DFT results

Calculations on monoclinic ZrSe₂Cl₂ [C2/m] with r2SCAN+D3(BJ) yield a CBM effective mass of 0.49 m0.

Calculations on monoclinic GaNaAs [C2/m] (at 1.5 gigapascals) with PET-MAD-S 1.6 (machine-learned potential) yield an average volume per atom of 22.2 Å3/atom.